Calculated properties

compound & symmetry & case & method & remark & result \\
\hline
Ni2Al3 & P-3m1 & Ag migration by the vacancy mechanism, on Ni's site, paired with a vacancy of Ni & DFT-r2SCAN & - & Ag magnetic moment at the saddle point 0 μ_B; transition-state relaxation volume 10.7 Å3; d_min(Ag-Al) at the TS 2.51 Å; d_min(Ag-Ni) at the TS 2.73 Å \\
pristine (110) facet of Nb & - & ordered monolayer of the thiol C4H10S (R-SH → RS* + ½ H2, R = butyl), surface density 4.34 molecules per nm², 1 in each cell & BEEF-vdW on rev-vdW-DF2 geometries & not checked against measurements & energy change per molecule on reaction of the gas with the uncoated surface (negative if energy is released) -2.68 eV; substrate work function before coating 4.68 eV \\